Calculations on cubic ordered CsSn$_{0.25}$Ge$_{0.75}$Br$_{3}$ (Im-3m) with r2SCAN+rVV10 yield a distance to the next valence band of 1.95 eV.
Calculations on monoclinic RbLa(SO$_{4}$)$_{2}$ (P2/c) with r²SCAN yield a distance to the next valence band of 0.00 eV.
With r2SCAN+rVV10, we obtain for triclinic C$_{14}$H$_{22}$Cl$_{4}$N$_{4}$ (P-1) a distance to the next valence band of 0.01 eV.
With r²SCAN, we obtain for triclinic ordered Sr$_{2}$MgW$_{0.2}$Mo$_{0.8}$O$_{6}$ (P-1) a distance to the next valence band of 0.00 eV.
With r²SCAN, we obtain for monoclinic K$_{3}$NbO(HF$_{2}$)F$_{5}$ (C2/c) a distance to the next valence band of 0.00 eV.
Calculations on Cs(H2SeO3)(HSeO3) (P1) with r²SCAN yield a distance to the next valence band of 0.24 eV.
Calculations on orthorhombic BaPmAgTe$_{3}$ (Cmcm) with r2SCAN+rVV10 yield a distance to the next valence band of 0.00 eV.
With r²SCAN, we obtain for TlSe-type KInS$_{2}$ a distance to the next valence band of 0.00 eV.
With r2SCAN+rVV10, we obtain for monoclinic CaSc$_{2}$Se$_{4}$ (P2/m) a distance to the next valence band of 0.03 eV.
Calculations on monoclinic AgGaGe$_{2}$Se$_{6}$ (Cc) with r2SCAN+rVV10 yield a distance to the next valence band of 0.00 eV.
With r²SCAN, we obtain for RbPrNb2O7 (Imma) a distance to the next valence band of 0.00 eV.
With r2SCAN+rVV10, we obtain for monoclinic C$_{6}$H$_{8}$Ag$_{5}$N$_{3}$O$_{11}$S$_{2}$ (C2/m) a distance to the next valence band of 0.00 eV.
Calculations on C18H12BrNO3 (P1) with r2SCAN+rVV10 yield a distance to the next valence band of 0.13 eV.
Calculations on Ca2SnO4 (P42/ncm) with r²SCAN yield a distance to the next valence band of 0.00 eV.
With r2SCAN+rVV10, we obtain for orthorhombic Ba$_{2}$ThS$_{4}$ (Pbam) a distance to the next valence band of 0.00 eV.
With r²SCAN, we obtain for orthorhombic ordered MgSe$_{0.8}$S$_{0.2}$ (Immm) a distance to the next valence band of 0.08 eV.
Calculations on monoclinic K$_{2}$Cd$_{2}$TeSe$_{2}$ (C2/m) with r2SCAN+rVV10 yield a distance to the next valence band of 1.00 eV.
Calculations on rhombohedral ordered Cd$_{0.5}$Zn$_{0.5}$Te (R3m) with r2SCAN+rVV10 yield a distance to the next valence band of 0.00 eV.
Calculations on monoclinic Tl$_{3}$Nd$_{2}$HoS$_{6}$ (C2/m) with r2SCAN+rVV10 yield a distance to the next valence band of 1.06 eV.
With r2SCAN+rVV10, we obtain for triclinic C$_{14}$H$_{19}$NO$_{4}$ (P-1) a distance to the next valence band of 0.00 eV.
With r2SCAN+rVV10, we obtain for Cs4La3SmSe8 (R-3m, rhombohedral) a distance to the next valence band of 0.00 eV.
Calculations on ZnBeGe2N4 (I-4) with r²SCAN yield a distance to the next valence band of 0.00 eV.
With r²SCAN, we obtain for Tl3Y(PO4)2 (P-3m1) a distance to the next valence band of 0.00 eV.
Calculations on K4SnSiSe6 (P1) with r2SCAN+rVV10 yield a distance to the next valence band of 0.02 eV.